| crystal | symmetry | system | theory | result |
|---|---|---|---|---|
| 2H-SiC | - | Mn_i | the study of a defect (r2SCAN, against HSE06's band edges, with one trapped carrier's self-interaction removed) | ΔHf of the defect at EF = E_VBM + Eg/2 in its most favorable growth limit 5.38 eV; energy to form the interstitial from its elemental reservoir at a mid-gap Fermi level 5.13 eV |
| silver copper gallium oxide (AgCuGa2O4) | P-6m2 | Ga_i | the study of a defect (r2SCAN, against HSE06's band edges) | ΔHf of the defect at EF = E_VBM + Eg/2 in its most favorable growth limit 4.91 eV; energy to form the interstitial from its elemental reservoir at a mid-gap Fermi level 1.86 eV |
| CdInPS | R3m | Na_Cd | the study of a defect (r2SCAN+rVV10, against HSE06's band edges, with one trapped carrier's self-interaction removed) | ΔHf of the defect at EF = E_VBM + Eg/2 in its most favorable growth limit 1.03 eV |
| As4S5 | P21/m | Mg_i | the study of a defect (r2SCAN+rVV10, against HSE06's band edges) | ΔHf of the defect at EF = E_VBM + Eg/2 in its most favorable growth limit 2.05 eV; energy to form the interstitial from its elemental reservoir at a mid-gap Fermi level -1.14 eV |
| Ag2Al2Se3S | C2 | P on S's site | the study of a defect (r2SCAN, against HSE06's band edges) | ΔHf of the defect at EF = E_VBM + Eg/2 in its most favorable growth limit 0.92 eV; defect formation energy at mid-gap on the lowest-energy site under the most favorable growth conditions 0.92 eV |
| Mg2SnGeN4 | Pmn21 | Cl_i | the study of a defect (r2SCAN, against HSE06's band edges) | ΔHf of the defect at EF = E_VBM + Eg/2 in its most favorable growth limit 5.58 eV; energy to form the interstitial from its elemental reservoir at a mid-gap Fermi level 2.99 eV |
| In7AlSb8 | F-43m | interstitial Cd | the study of a defect (r2SCAN+rVV10, against HSE06's band edges) | ΔHf of the defect at EF = E_VBM + Eg/2 in its most favorable growth limit 1.36 eV; energy to form the interstitial from its elemental reservoir at a mid-gap Fermi level 1.36 eV |
| silver magnesium indium selenide (AgMg2InSe4) | Cm | O_i | the study of a defect (r2SCAN+rVV10, against HSE06's band edges) | ΔHf of the defect at EF = E_VBM + Eg/2 in its most favorable growth limit 2.23 eV; energy to form the interstitial from its elemental reservoir at a mid-gap Fermi level -0.94 eV |
| wurtzite ZnO | - | Au_i | the study of a defect (r2SCAN, against HSE06's band edges) | ΔHf of the defect at EF = E_VBM + Eg/2 in its most favorable growth limit 3.78 eV; energy to form the interstitial from its elemental reservoir at a mid-gap Fermi level 3.78 eV |
| β-Mg2Si | - | Fe_i | the study of a defect (r2SCAN, against HSE06's band edges) | ΔHf of the defect at EF = E_VBM + Eg/2 in its most favorable growth limit 1.57 eV; energy to form the interstitial from its elemental reservoir at a mid-gap Fermi level 1.48 eV |
| CuGaTeSe | I212121 | substitutional vanadium impurity at the Cu site | the study of a defect (r2SCAN+rVV10, against HSE06's band edges) | ΔHf of the defect at EF = E_VBM + Eg/2 in its most favorable growth limit 1.41 eV |
| gamma-Ca2GeO4 | - | Zn_i | the study of a defect (r2SCAN, against HSE06's band edges) | ΔHf of the defect at EF = E_VBM + Eg/2 in its most favorable growth limit 0.75 eV; energy to form the interstitial from its elemental reservoir at a mid-gap Fermi level 0.75 eV |
| GaAlSbAs | R3m | interstitial Ag | the study of a defect (r2SCAN, against HSE06's band edges) | ΔHf of the defect at EF = E_VBM + Eg/2 in its most favorable growth limit 1.18 eV; energy to form the interstitial from its elemental reservoir at a mid-gap Fermi level 1.18 eV |
| scandium selenide (Sc2Se3) | Fddd | Sr_Sc | the study of a defect (r2SCAN, against HSE06's band edges) | ΔHf of the defect at EF = E_VBM + Eg/2 in its most favorable growth limit 1.01 eV; defect formation energy at mid-gap on the lowest-energy site under the most favorable growth conditions 1.01 eV |
| Na3Ca3AlP4 | P63mc | Cu on Al's site | the study of a defect (r2SCAN, against HSE06's band edges, with one trapped carrier's self-interaction removed) | ΔHf of the defect at EF = E_VBM + Eg/2 in its most favorable growth limit 1.00 eV |
| indium gallium antimonide (In3GaSb4) | P-43m | Fe_i | the study of a defect (r2SCAN+rVV10, against HSE06's band edges) | ΔHf of the defect at EF = E_VBM + Eg/2 in its most favorable growth limit 2.17 eV; energy to form the interstitial from its elemental reservoir at a mid-gap Fermi level 2.13 eV |
| Ga7BN8 | Cm | Pb on Ga's site | the study of a defect (r2SCAN, against HSE06's band edges) | ΔHf of the defect at EF = E_VBM + Eg/2 in its most favorable growth limit 3.62 eV |
| indium aluminum arsenide (In7AlAs8) | F-43m | Mg_Al | the study of a defect (r2SCAN+rVV10, against HSE06's band edges) | ΔHf of the defect at EF = E_VBM + Eg/2 in its most favorable growth limit 0.30 eV; defect formation energy at mid-gap on the lowest-energy site under the most favorable growth conditions 0.30 eV |
| calcium ferrite-type CaAl2O4 | Pnma | interstitial Al | the study of a defect (r2SCAN, against HSE06's band edges) | ΔHf of the defect at EF = E_VBM + Eg/2 in its most favorable growth limit 4.16 eV; energy to form the interstitial from its elemental reservoir at a mid-gap Fermi level 4.16 eV |
| bismuth sulfide (BiS2) | C2/m | substitutional vanadium impurity at the Bi site | the study of a defect (r2SCAN+rVV10, against HSE06's band edges) | ΔHf of the defect at EF = E_VBM + Eg/2 in its most favorable growth limit 1.58 eV |
| zincblende BP | F-43m | Mn_B | the study of a defect (r2SCAN, against HSE06's band edges) | ΔHf of the defect at EF = E_VBM + Eg/2 in its most favorable growth limit 3.14 eV |
| fergusonite LuNbO4 | C2/c | F_i | the study of a defect (r2SCAN, against HSE06's band edges) | ΔHf of the defect at EF = E_VBM + Eg/2 in its most favorable growth limit 1.85 eV; formation energy of interstitial F at mid-gap, referenced to elemental F -1.08 eV |
| hafnium titanium oxide (HfTi3O8) | P2/c | Ni_Ti | the study of a defect (r2SCAN, against HSE06's band edges) | ΔHf of the defect at EF = E_VBM + Eg/2 in its most favorable growth limit 1.03 eV; defect formation energy at mid-gap on the lowest-energy site under the most favorable growth conditions 0.72 eV |
| BaTe2O6 | Cmcm | As_Te | the study of a defect (r2SCAN, against HSE06's band edges, with one trapped carrier's self-interaction removed) | ΔHf of the defect at EF = E_VBM + Eg/2 in its most favorable growth limit 1.61 eV; defect formation energy at mid-gap on the lowest-energy site under the most favorable growth conditions 1.01 eV |